Computed values

1. Au1 P1 Si1 (space group R3m, no. 160), carriers: holes: HSE06 without spin-orbit coupling, averaged at 300 K, over all directions average hole effective mass (HSE06, no SOC) 0.31 m_0
2. Ge2 Na6 S7 (space group C2/c, no. 15), carriers: holes: HSE06 without spin-orbit coupling, averaged at 300 K, over all directions average hole effective mass (HSE06, no SOC) 5.59 m_0